DFT results

Task: estimate the r2SCAN + Boltzmann transport with electron-phonon scattering result for B19 WIr (Pmma) (axes b < a < c) (remark: this method missed its lab check).
Answer: a-axis phonon-limited resistivity at 295 K 11.7 μΩ·cm, electrical resistivity due to phonon scattering at 295 K, current along b 11.6 μΩ·cm, ρc(295 K), phonon-limited 11.6 μΩ·cm, phonon-limited electrical resistivity at 295 K from the direction-averaged conductivity 11.7 μΩ·cm and phonon-limited electron mean free path at 295 K, calculated as ρλ divided by the phonon-limited resistivity 6.60 nm

Task: estimate the RPBE + Boltzmann transport with electron-phonon scattering result for L10 PtZn (P4/mmm, no. 123) (remark: the same calculation in r2SCAN missed its lab check).
Answer: a-axis phonon-limited resistivity at 295 K 4.19 μΩ·cm, ρc(295 K), phonon-limited 2.68 μΩ·cm, phonon-limited electrical resistivity at 295 K from the direction-averaged conductivity 3.53 μΩ·cm and phonon-limited electron mean free path at 295 K, calculated as ρλ divided by the phonon-limited resistivity 31.2 nm

Task: estimate the PBEsol + Boltzmann transport with electron-phonon scattering result for CaIn (Pm-3m, no. 221) (remark: the same calculation in r2SCAN missed its lab check; the lattice has imaginary phonons at 295 K in one or more functionals; the phonons aren't converged).
Answer: intrinsic (phonon-limited) resistivity ρ at 295 K 20.0 μΩ·cm and phonon-limited electron mean free path at 295 K, calculated as ρλ divided by the phonon-limited resistivity 6.03 nm

Q: What does PBEsol + Boltzmann transport with electron-phonon scattering give for Mo (Im-3m)?
A: The intrinsic (phonon-limited) resistivity ρ at 295 K is 5.19 μΩ·cm and the phonon-limited electron mean free path at 295 K, calculated as ρλ divided by the phonon-limited resistivity is 11.3 nm.

Task: estimate the RPBE + Boltzmann transport with electron-phonon scattering result for B2 ScAu (remark: the same calculation in r2SCAN missed its lab check; the lattice has imaginary phonons at 295 K in one or more functionals).
Answer: intrinsic (phonon-limited) resistivity ρ at 295 K 34.1 μΩ·cm and phonon-limited electron mean free path at 295 K, calculated as ρλ divided by the phonon-limited resistivity 2.91 nm

Q: What does PBEsol + Boltzmann transport with electron-phonon scattering give for PtTe2 (P-3m1, no. 164) (remark: the same calculation in r2SCAN missed its lab check; without dispersion, so weakly bound layers or chains may lie too far apart)?
A: The a-axis phonon-limited resistivity at 295 K is 16.8 μΩ·cm, the ρc(295 K), phonon-limited is 20.2 μΩ·cm, the phonon-limited electrical resistivity at 295 K from the direction-averaged conductivity is 17.8 μΩ·cm and the phonon-limited electron mean free path at 295 K, calculated as ρλ divided by the phonon-limited resistivity is 9.12 nm.

Task: estimate the PBEsol + Boltzmann transport result for Au2InGa2 (P6_3/mmc, no. 194) (remark: the same calculation in r2SCAN missed its lab check).
Answer: a-axis phonon-limited resistivity at 295 K 10.2 μΩ·cm, ρc(295 K), phonon-limited 22.3 μΩ·cm and orientationally averaged phonon-limited resistivity at 295 K 12.4 μΩ·cm

Q: What does RPBE + Boltzmann transport give for MoPt (Pmma) (remark: the same calculation in r2SCAN missed its lab check)?
A: The a-axis phonon-limited resistivity at 295 K is 20.4 μΩ·cm, the electrical resistivity due to phonon scattering at 295 K, current along b is 18.3 μΩ·cm, the ρc(295 K), phonon-limited is 40.6 μΩ·cm and the orientationally averaged phonon-limited resistivity at 295 K is 23.4 μΩ·cm.